| Formula | Space group | System | Method | Surface formation energy [J/m^2] |
|---|---|---|---|---|
| Bi2NiMnO6 | P21/c | (10-1) surface | r²SCAN | 0.91 |
| Cu2GeSeS2 | Imm2 | (112) slab | r²SCAN | 0.47 |